Q: What does PBEsol give for ferroelectric LiNbO$_{3}$ in R3c, rhombohedral (-1.5% biaxial strain parallel to (10$\bar{1}$0))?
A: The static dielectric constant κ is 39.
As measured, unstrained LiNbO3 (R3c) has a static permittivity of 28 (single crystal, 298 K, component along modulating field).

Task: estimate the PBEsol result for wurtzite AlP in P63mc (+2% uniaxial strain along [1-100], other dimensions held).
Answer: static dielectric constant κ 11
In experiments on unstrained AlP (zincblende, F-43m), the static permittivity is 9.8.